First-principles data

- 4H-SiC (space group P6_3mc, #186), arsenic dopant on a silicon site neighboring an interstitial nitrogen atom, 4H polytype, charge +1, C1 symmetry, local vibrational mode: the highest of 4, mainly a stretch of C-N: r²SCAN share of the mode's kinetic energy (on a C 1.35 Å from the defect's N) 0.53, share of the mode's kinetic energy (on the defect's N) 0.46, angle of the motion from the c axis (for the defect's N) 56 degrees
- zincblende ZnSe (space group F-43m, #216), interstitial hydrogen atom neighboring an interstitial hydrogen atom, charge 0, D2d symmetry, local vibrational mode: the 2nd highest of 3, mainly a rattling of the whole H2 molecule, 2-fold degenerate: r²SCAN share of the mode's kinetic energy (on one of the defect's two H) 0.49, share of the mode's kinetic energy (on the other of the defect's two H) 0.49
- wurtzite GaN (space group P6_3mc, #186), tin dopant on a gallium site neighboring an interstitial fluorine atom, charge 0, Cs symmetry, local vibrational mode: the 5th highest of 6, in a phonon gap: r²SCAN share of the mode's kinetic energy (on the defect's F) 0.71, share of the mode's kinetic energy (on an N 2.29 Å from the defect's F) 0.04, share of the mode's kinetic energy (on an N 2.30 Å from the defect's F) 0.04, share of the mode's kinetic energy (on an N 2.48 Å from the defect's F, the higher in share of 2 such) 0.03, share of the mode's kinetic energy (on an N 2.48 Å from the defect's F, the lower in share of 2 such) 0.03, angle of the motion from the c axis (for the defect's F) 88 degrees
- cubic BAs (space group F-43m, #216), carbon dopant on an arsenic site neighboring an interstitial hydrogen atom, charge 0, C3v symmetry, local vibrational mode: the 5th highest of 9, 2-fold degenerate, in a phonon gap: r²SCAN share of the mode's kinetic energy (on a B 1.70 Å from the defect's C, the highest in share of 3 such) 0.23, share of the mode's kinetic energy (on a B 1.70 Å from the defect's C, the 2nd highest in share of 3 such) 0.22, share of the mode's kinetic energy (on a B 1.70 Å from the defect's C, the 3rd highest in share of 3 such) 0.22, share of the mode's kinetic energy (on the defect's H) 0.12
- 2H-WSe2 (space group P6_3/mmc, #194), nitrogen dopant on a selenium site neighboring an oxygen dopant on a selenium site, 2H polytype, at the measured lattice, charge -1, C3v symmetry, local vibrational mode: the 2nd highest of 5, 2-fold degenerate: r²SCAN share of the mode's kinetic energy (on the defect's N) 0.95
- zincblende InP (space group F-43m, #216), oxygen dopant on a phosphorus site neighboring an oxygen dopant on a phosphorus site, charge +2, C2v symmetry, local vibrational mode: the highest of 6, shared by the defect's O and O: r²SCAN (remark: the structure may be metastable in r2SCAN) share of the mode's kinetic energy (on one of the defect's two O) 0.47, share of the mode's kinetic energy (on the other of the defect's two O) 0.46, share of the mode's kinetic energy (on an In 2.19 Å from the defect's O) 0.02, angle of the motion from a ⟨111⟩ direction (for one of the defect's two O) 15 degrees
- cubic AlAs, oxygen dopant on an arsenic site neighboring a silicon dopant on an aluminum site, charge 0, C3v symmetry, local vibrational mode: the 2nd highest of 8, mostly of atoms other than the defect's O and Si: r²SCAN (remark: may lie within the host's longitudinal optical band) share of the mode's kinetic energy (on an Al 1.90 Å from the defect's O, the highest in share of 3 such) 0.26, share of the mode's kinetic energy (on an Al 1.90 Å from the defect's O, the 2nd highest in share of 3 such) 0.26, share of the mode's kinetic energy (on an Al 1.90 Å from the defect's O, the 3rd highest in share of 3 such) 0.26
- 2H-MoS2, nitrogen dopant on a sulfur site, 2H polytype, at the measured lattice, charge -1, C3v symmetry, local vibrational mode: the 3rd highest of 3, mostly of atoms other than the defect's N, in a phonon gap: r²SCAN share of the mode's kinetic energy (on a Mo 2.02 Å from the defect's N, the highest in share of 3 such) 0.21, share of the mode's kinetic energy (on a Mo 2.02 Å from the defect's N, the 2nd highest in share of 3 such) 0.21, share of the mode's kinetic energy (on a Mo 2.02 Å from the defect's N, the 3rd highest in share of 3 such) 0.21
- o-HfO2 (space group Pca2_1, #29), carbon dopant on an oxygen site neighboring a strontium dopant on a hafnium site, charge -1, at a 3-fold site of O, C1 symmetry, local vibrational mode: the 2nd highest of 2, an asymmetric Hf-C-Hf stretch: r²SCAN (remark: may lie within the host's longitudinal optical band) share of the mode's kinetic energy (on the defect's C) 0.52, share of the mode's kinetic energy (on a nearby O, the higher in share of 2 such) 0.09, share of the mode's kinetic energy (on an O 1.47 Å from the defect's C) 0.09, share of the mode's kinetic energy (on a nearby O, the lower in share of 2 such) 0.06
- cubic Y2O3 (space group Ia-3, #206), calcium dopant on an yttrium site neighboring an interstitial hydrogen atom, charge 0, C1 symmetry, local vibrational mode: the 2nd highest of 3, a bend or wag of H across its bond to O: r²SCAN share of the mode's kinetic energy (on the defect's H) 0.95, share of the mode's kinetic energy (on an O 0.98 Å from the defect's H) 0.02, angle of the motion from a ⟨110⟩ direction (for the defect's H) 18 degrees
- hexagonal La2O3, silicon dopant on a lanthanum site neighboring an interstitial hydrogen atom, charge 0, Cs symmetry, local vibrational mode: the highest of 7: r²SCAN share of the mode's kinetic energy (on the defect's H) 0.97, angle of the motion from the c axis (for the defect's H) 90 degrees
- α-quartz GeO2 (space group P3121), Si on Ge's site next to Si on Ge's site, charge 0, C1 symmetry, local vibrational mode: the 4th highest of 16: r²SCAN (remark: may lie within the host's longitudinal optical band) share of the mode's kinetic energy (on an O 1.63 Å from the defect's Si, the 4th highest in share of 4 such) 0.05, share of the mode's kinetic energy (on an O 1.62 Å from the defect's Si, the lower in share of 2 such) 0.03
- 2H-WS2, molybdenum dopant on a tungsten site neighboring an interstitial hydrogen atom, 2H polytype, at the measured lattice, charge 0, Cs symmetry, local vibrational mode: the 4th highest of 4, mostly of atoms other than the defect's H, in a phonon gap: r²SCAN share of the mode's kinetic energy (on an S 1.40 Å from the defect's H) 0.76, share of the mode's kinetic energy (on the defect's H) 0.05
- Cu2O (space group Pn-3m), N on O's site next to interstitial H, charge 0, Cs symmetry, local vibrational mode: the 3rd highest of 5, a bend or wag of H across its bond to N: r²SCAN (remark: the structure may be metastable in r2SCAN) share of the mode's kinetic energy (on the defect's H) 0.64, share of the mode's kinetic energy (on the defect's N) 0.34, angle of the motion from a ⟨111⟩ direction (for the defect's H) 16 degrees
- corundum (Al2O3), interstitial oxygen neighboring interstitial oxygen, charge +2, C1 symmetry, local vibrational mode: the 2nd highest of 2, mainly a stretch of O-O: r²SCAN share of the mode's kinetic energy (on the defect's O with the longer distance to its nearest O) 0.50, share of the mode's kinetic energy (on an O 1.38 Å from the defect's O) 0.47, angle of the motion from the c axis (for the defect's O with the longer distance to its nearest O) 86 degrees
- wurtzite AlN, boron dopant on an aluminum site neighboring a magnesium dopant on an aluminum site, charge 0, Cs symmetry, local vibrational mode: the 3rd highest of 3, mostly of atoms other than the defect's B, in a phonon gap: r²SCAN share of the mode's kinetic energy (on an N 1.55 Å from the defect's B, the higher in share of 2 such) 0.20, share of the mode's kinetic energy (on an N 1.55 Å from the defect's B, the lower in share of 2 such) 0.19, share of the mode's kinetic energy (on an N 1.47 Å from the defect's B) 0.14, share of the mode's kinetic energy (on the defect's B) 0.03